Calculated properties

DFT (PBE) predicts that tungsten molybdenum carbide (WMoC2) [P-3m1] has a lattice constant a of 2.917 Å, a lattice constant c of 5.727 Å, a theoretical density of 11.95 g/cm³, a mean NN distance of 2.209 Å and a shortest interatomic distance of 2.208 Å.